Task: estimate the LAK on r2SCAN geometries result for β-Ga2O3 (C2/m) with Re on 4.17% of the Ga sites (1.6×10²¹ cm⁻³) (periodic array of neutral dopants, site beside 6 O, at the undoped r2SCAN lattice, site symmetry m, no spin-orbit coupling) (remark: not checked against measurements; dopant states pin the Fermi level, so the carrier count is an estimate).
Answer: calculated mean position of the majority-spin Re d level in the band gap with respect to the valence band top 2.43 eV, calculated low-energy edge of the majority-spin rhenium d level in the forbidden gap, referenced to the valence band top 2.19 eV, calculated upper edge of the majority-spin rhenium d level in the band gap above the valence-band maximum 2.67 eV, filling of the majority-spin Re d level in the gap 100 % and PDOS weight on Re of the majority-spin Re-d in-gap state 77 %